Crystal & Symmetry & Case & Method & Electron work function [eV] \\
\hline
V2Ru3In & P4/mmm & (001) surface & PBEsol & 3.9 \\
L12 Co3Pt & - & (211) face & r2SCAN & 4.7 \\
La4Zn2O & I4/mmm, No. 139 & (112) face & r2SCAN & 3.2 \\
Y3Cu & Pnma, No. 62 & (011) face & r2SCAN & 3.2 \\